{"formula": "reaction Ru(acac)2(CO)2* + O* → Ru(acac)2(CO)* + CO2* on Ru(10-15)", "case": "acac: acetylacetonate", "xc": "harmonic transition-state theory on rev-vdW-DF2", "remark": "this method missed its lab check on barriers; only an estimate, as no saddle converged", "log10 of the forward rate constant in s⁻¹ (200 °C, per site at unit coverages)": -2.6, "log10 of the forward rate constant in s⁻¹ (300 °C, per site at unit coverages)": 0.4, "log10 of the forward rate constant in s⁻¹ (400 °C, per site at unit coverages)": 2.5, "log10 of the backward rate constant in s⁻¹ (300 °C, per site at unit coverages)": -14.3}
{"formula": "amorphous SiOCN with 11% H (modelled as Si40O40N18C10H14)", "case": "one H2O molecule, at one cell's bottleneck, in a ring of 9 Si, 2 C, 2 N and 5 O atoms, centred 2.24 Å from the nearest atom of the undisturbed glass, closest contact O to H 2.26 Å", "xc": "r2SCAN+rVV10", "remark": "not checked against measurements; the glass is a bond-switching model; for the intact gas, which may also react with the glass", "barrier to permeation (highest point of the easiest path through the glass, relative to the free gas) [eV]": 0.03, "barrier to diffusion (highest point of the easiest path through the glass, relative to the lowest site) [eV]": 0.83, "zero-point correction to the barrier to permeation [eV]": 0.08}
{"formula": "Mo(110), with half a layer of O in threefold hollows (2×1)", "case": "Ge atom (in GeH3; bonded to 3 H, and to 3 Mo of the surface) of reacted GeH4 (split into GeH3 (on Mo) and H (on Mo)), coverage 0.89 per nm²", "xc": "r2SCAN ΔSCF on r2SCAN+rVV10 geometries", "remark": "not checked against measurements; a 3p hole stands in for the 3d one; other products may be lower", "core-level Ge 3d5/2 binding-energy shift (relative to Ge bonded to 4 H in gaseous GeH4, after adding the adsorbate-free surface's work function) [eV]": -2.59, "initial-state part of the Ge 3d5/2 shift (relative to Ge bonded to 4 H in gaseous GeH4, after adding the adsorbate-free surface's work function) [eV]": 0.88, "final-state (screening) part of the Ge 3d5/2 shift (relative to Ge bonded to 4 H in gaseous GeH4, after adding the adsorbate-free surface's work function) [eV]": -3.47}
{"formula": "thermal atomic layer deposition of WSi2 from W(CH3)6 followed by SiH2Cl2 on the Si-terminated (112) surface of tetragonal WSi2", "case": "doses: 10 Pa for 2 s then 100 Pa for 10 s, with 5 s purges", "xc": "a mean-field microkinetic model on optB88-vdW//rev-vdW-DF2 (worse than guessing on published processes)", "remark": "this model missed its lab check; growth from the precursor alone may be false; the model has no sink for the precursor's carbon, so any that stays limits growth; some by-products' volatility is assumed; saturation is unsure, as dense layers rebuild the surface; no growth of WSi2, with solid C favoured; that may be false, as this functional puts deposition too far uphill", "net Si growth per cycle (200 °C) [atoms/nm²]": 0.00, "net W growth per cycle (200 °C) [atoms/nm²]": 0.00}
{"formula": "bare Cu(111) versus methylated amorphous SiO2 (a model of SiOCH), with 2.8 Si-CH3 and 1.4 OH per nm²", "case": "initial uptake of bis(ethylcyclopentadienyl)ruthenium after the inhibitor 1,3-dimethylimidazol-2-ylidene (100 Pa; a full layer wherever it stays), precursor at 10 Pa", "xc": "transition-state theory on r2SCAN+rVV10 (no better than guessing on published processes)", "remark": "this method missed its lab check on sticking probabilities; first steps on ideal surfaces, not a film's selectivity; one patch of a glass that a learned potential made; the limits are for a further step that takes 1 s or no time; the slab may have a lower form; this approach missed its lab check on selectivity; uptake on Cu(111) is rough; uptake on SiOCH may be too high", "lower limit of log10 of the uptake rate on Cu(111) over that on SiOCH (150 °C)": -4.8, "upper limit of log10 of the uptake rate on Cu(111) over that on SiOCH (150 °C)": -0.8}
{"formula": "gas-phase dissociation Si(iPr)F2⁺ → SiF2 + iPr⁺", "xc": "ωB97M-V//ωB97X-D3(BJ)", "remark": "not checked against measurements", "dissociation energy at 0 K [eV]": 1.27}
{"formula": "β-Si3N4(0001) with 6.0 NH2 and 6.0 NH per nm²", "case": "etch step (*N)2SiF2 + COF2(g) → (*N)SiF3 + *N(COF) (COF2 breaking the Si-N back bond; once the site has reacted with 1 HF; the site also has a dative bond to *NH2), 1.50 nm² cell", "xc": "HSE06-D3(BJ)//r2SCAN+rVV10", "calculated gap of the thin slab with its surface states (before the step) [eV]": 4.39, "highest occupied level of the slab (before the step, relative to vacuum) [eV]": -5.19, "lowest unoccupied level of the slab (before the step, relative to vacuum) [eV]": -0.80, "calculated gap of the thin slab with its surface states (at the transition state) [eV]": 4.89, "calculated gap of the thin slab with its surface states (with the products adsorbed) [eV]": 4.78}
{"formula": "surface reaction NH3(ads) + Cl(ads) → NH2(ads) + HCl(ads) on Cu(111)", "xc": "harmonic transition-state theory on r2SCAN+rVV10//rev-vdW-DF2", "remark": "the same calculation in rev-vdW-DF2 missed its lab check on barriers", "log10 of the forward rate constant in s⁻¹ (200 °C, per site at unit coverages)": -5.1, "log10 of the forward rate constant in s⁻¹ (300 °C, per site at unit coverages)": -1.9, "log10 of the forward rate constant in s⁻¹ (400 °C, per site at unit coverages)": 0.3, "log10 of the backward rate constant in s⁻¹ (300 °C, per site at unit coverages)": 12.5}
{"formula": "CHCHN adsorbed on Al/Ni-terminated NiAl(110)", "xc": "r2SCAN+rVV10//rev-vdW-DF2", "remark": "the same calculation in rev-vdW-DF2 missed its lab check", "formation energy (against CH4(g), NH3(g) and H2(g)) [eV]": 3.04}
{"formula": "amorphous indium gallium zinc oxide with an atomic ratio of In:Ga:Zn = 2:1:2", "case": "O atom (bonded to 1 In, 1 Ga and 1 Zn; 1.74 Å from the defect) at interstitial H (charge +1; as a hydroxyl; nearest metals Ga at 2.4 Å, In at 2.4 Å, In at 2.7 Å, Zn at 2.8 Å and Zn at 3.0 Å)", "xc": "r²SCAN", "remark": "such values missed their lab check; a learned potential made the glass", "quadrupole coupling C_Q of ¹⁷O [MHz]": -4.33, "field-gradient asymmetry η": 0.76}
{"formula": "solid C13H36Si4 (SMILES C[Si](C)(C)C([Si](C)(C)C)([Si](C)(C)C)[Si](C)(C)C)", "case": "molecular crystal, space group P213, 4 formula units per primitive cell", "xc": "rev-vdW-DF2", "remark": "this method missed its lab check on differences between like compounds; this functional's sublimation energies depend on the pseudopotentials", "static sublimation energy (no vibrations) [kJ/mol]": 108.9, "sublimation enthalpy at 298 K [kJ/mol]": 104.2, "energy to separate the crystal into unrelaxed molecules [kJ/mol]": 109.8, "energy change of a free molecule on relaxing from its shape in the crystal [kJ/mol]": -0.9}
{"formula": "gaseous Ir(EtCp)", "xc": "ωB97X-D3(BJ)", "dipole moment [D]": 0.47}